Simulation summary

At the MACE-MPA-0 (machine-learned potential) level, ScMo5 (space group C2/m) (at 6 GPa) (remark: without LO-TO splitting) shows a highest phonon wavenumber at q = 0 (without LO–TO splitting) of 286 cm-1.